| compound | space group | case | theory | result | expt. |
|---|---|---|---|---|---|
| anatase (titanium dioxide) | - | - | HSE06 | a-axis lattice constant 3.760 Å; unit cell dimension c 9.588 Å | a = 3.784, c = 9.507 Å (anatase) |
| CuHg2InS4 | Pmn2_1 | substitutional Ge impurity at the In site, site fraction 1/4 | r²SCAN | a-axis lattice constant 8.017 Å; lattice parameter b 7.045 Å; unit cell dimension c 6.627 Å; mean dopant-site bond length (CN = 4) 2.396 Å; relative change in volume per atom -0.597 % | - |
| Cd5ZnS5Te | Cm | substitutional In impurity at the Cd site (site 2 of 5), 6.67% In-doped | r²SCAN | a-axis lattice constant 15.50 Å; lattice parameter b 4.185 Å; unit cell dimension c 9.981 Å; relative change in volume per atom 0.980 % | - |
| K2TlBr3 | Immm | - | HSE06 | a-axis lattice constant 4.736 Å; lattice parameter b 6.691 Å; unit cell dimension c 14.23 Å; crystal density 3.846 g/cm3; mean NN distance 3.336 Å; shortest interatomic distance d_min 3.332 Å | - |